DFT results

## clean Ru(0001) surface, Cl atom (bonded to Si, and to Ru of the surface; one of 3 alike) of intact adsorbed SiCl4, 0.99 nm⁻² coverage
r2SCAN on r2SCAN+rVV10 geometries results
remark: at best metastable, as a reacted form is lower
net Bader charge of the chlorine atom in the ground state: -0.73 e
q_Bader(Cl) with the core hole (hole charge included): -0.15 e
change in adsorbate Bader electron population from the ground state to the core-hole state (overestimates electron transfer): 0.61

## bare NiSi(010), in the setting Pnma, whose b is the shortest axis, Cl atom (bonded to Hf, and to Ni of the surface; one of 2 alike) of intact adsorbed HfCl4, coverage 0.89 per nm²
r2SCAN on r2SCAN+rVV10 geometries results
remark: the thin slab distorts; the surface is metastable, as it has a lower form
net Bader charge of the chlorine atom in the ground state: -0.61 e
q_Bader(Cl) with the core hole (hole charge included): -0.02 e
change in adsorbate Bader electron population from the ground state to the core-hole state (overestimates electron transfer): 0.57

## hydroxylated monoclinic ZrO2(-111), with 4.5 bridging OH per nm², Cl atom (bonded to Zr of the surface; accepting 2 H bonds from O) of reacted HCl (split into Cl (on Zr) and H (on O)), coverage 0.75 per nm²
r2SCAN on r2SCAN+rVV10 geometries results
remark: other products may be lower
net Bader charge of the chlorine atom in the ground state: -0.74 e
q_Bader(Cl) with the core hole (hole charge included): 0.02 e
change in adsorbate Bader electron population from the ground state to the core-hole state (overestimates electron transfer): 0.23

## α-cristobalite SiO2(101) with OSiMe3 and OH coverages of 2.4 and 2.4 nm⁻², Cl atom (bonded to Si of the surface) of reacted BCl3 (split into CH3BCl2 (with CH3 from the slab, with no bond to the surface) and Cl (on Si)), 0.61 nm⁻² coverage
r2SCAN on r2SCAN+rVV10 geometries results
remark: one of several forms of this termination; other products may be lower
net Bader charge of the chlorine atom in the ground state: -0.77 e
q_Bader(Cl) with the core hole (hole charge included): 0.01 e
change in adsorbate Bader electron population from the ground state to the core-hole state (overestimates electron transfer): 0.19